compound & symmetry & functional & (ρλ)_max (worst transport axis) [×10⁻¹⁶ Ω m²] \\
\hline
GeNbTe6 & C2/m & r2SCAN+rVV10 & 122 \\